Ta2CSb2 (R-3m), Zr incorporated on the Ta sublattice (Zr_Ta), 1 in 14
functional: rVV10
density of electronic states g(E) within roughly 0.4 eV on either side of the Fermi level: 0.483 states/eV per atom

SrTa2Nb2O6 (P4/mmm), neutral O monovacancy (V_O) (3-fold site), 33-atom cell
functional: DFT (r2SCAN)
density of electronic states g(E) within roughly 0.4 eV on either side of the Fermi level: 0.246 states/eV per atom

V5S8 (C2/m), Cl incorporated on the vanadium sublattice (Cl_V) (site 3 of 3), 1 in 10
functional: hybrid DFT (HSE06)
remark: doubtful: the cell isn't fully relaxed
density of electronic states g(E) within roughly 0.4 eV on either side of the Fermi level: 0.074 states/eV per atom
electron spin polarization in an energy window around E_F: 96.18 %
M_tot per cell: 14 μB
highest spin magnetic moment among all atomic sites: 1.914 μB

TiNi3Si8 (R-3m), Ge incorporated on the Si sublattice (Ge_Si) (site 1 of 4), 4.17% Ge
functional: vdW-DF2
density of electronic states g(E) within roughly 0.4 eV on either side of the Fermi level: 0.457 states/eV per atom

B6C (R-3m), Ge incorporated on the B sublattice (Ge_B) (next to 1 C), 1 in 48
functional: AM05
density of electronic states g(E) within roughly 0.4 eV on either side of the Fermi level: 0.085 states/eV per atom

hexagonal Pd2Si, Mn incorporated on the Si sublattice (Mn_Si) (site 1 of 2), 16.7% Mn
functional: hybrid DFT (HSE06)
density of electronic states g(E) within roughly 0.4 eV on either side of the Fermi level: 0.249 states/eV per atom
electron spin polarization in an energy window around E_F: 2.56 %
M_tot per cell: 4.91 μB
highest spin magnetic moment among all atomic sites: 4.438 μB

Mg2Rh (I4/mcm), Cd substituting for Mg, 1 in 16
functional: DFT-PBEsol
density of electronic states g(E) within roughly 0.4 eV on either side of the Fermi level: 0.450 states/eV per atom

Pu5Os3 (C2/c), La incorporated on the Pu sublattice (La_Pu) (6-fold site), 1 in 20
functional: DFT (r2SCAN)
remark: doubtful
density of electronic states g(E) within roughly 0.4 eV on either side of the Fermi level: 1.610 states/eV per atom
electron spin polarization in an energy window around E_F: 64.73 %
M_tot per cell: 93.33 μB
highest spin magnetic moment among all atomic sites: 5.218 μB